Benchmark for Na2GeS3 (P21/c)

### Density
| source | value | notes |
|---|---|---|
| r²SCAN+rVV10 | 2.61 g/cm³ | calculated |
| r2SCAN | 2.53 g/cm³ | calculated |
| HSE06 | 2.48 g/cm³ | calculated |
| expt. | 2.6 g/cm³ | monoclinic, calculated from lattice parameters, X-ray |
| expt. | 2.51 g/cm³ | monoclinic |